Computed values

Compound  Space group  Functional  Result
monoclinic Zr2CO  C2/c  r2SCAN  small-sphere absorption in water over the 400–700 nm range 39 μm²/μm³; small-sphere absorption in water over the 700–1350 nm range 3.9 μm²/μm³
Y2Be2FeSi2O10  P21/c  r2SCAN+U  effective mass of electrons 20.00 m_e